Computed values

Task: estimate the r2SCAN+rVV10 result for the band of the twist of NH2 bonded to two Si (mixed with the Mo-N stretch of N bonded to Mo and Si; Si-N stretch of N bonded to Mo and Si; the lower in wavenumber of 2 such; one mode per cell) at the reacting site after the step N-MoF5* + NH3 → N-MoF4(NH2)* + HF (earlier: MoF6 binds at N-H and loses F as HF; one surface proton had also moved) on β-Si3N4(0001) with 6.0 NH2 and 6.0 NH per nm² (1.5 nm² cell) (remark: not checked against measurements; the product may have lower forms).
Answer: infrared intensity (per cell, field normal to the surface) 150 km/mol

Task: estimate the B2GP-PLYP-D3(BJ)//ωB97X-D3(BJ) result for dissociative electron ionisation of isolated V(SiH3)Cl3 (products: VCl3, SiH3⁺, 2 e⁻) (remark: not checked against measurements; spin-contaminated).
Answer: thermochemical threshold energy at 0 K 9.34 eV